DFT results

- GdRhBr6 (C2): HSE06 computed least direct gap 2.96 eV